First-principles data

SnSbSe3 in R-3, #148 / EV93 (remark: doubtful: the k-mesh, or the interpolation on it, may be too coarse) / onset of the high-absorption region (α ≥ 10/μm): 1.656 eV
scheelite-type WCaO4 (101), 4.7 Å thick film / PET-OMAD-S (machine-learned potential) / E_surf: 0.49 J m⁻²